compound & symmetry & functional & energy of formation [eV per atom] \\
\hline
Ba3YSb2O9 & P-3m1, No. 164 & r2SCAN meta-GGA & -2.66 \\
RbCrP2Se6S & C2, No. 5 & r2SCAN+rVV10 & -0.55 \\
Y3Si2S8Br & C2/c, No. 15 & r2SCAN meta-GGA & -1.67 \\
TcH6F12 & R-3, No. 148 & r2SCAN+rVV10 & -1.84 \\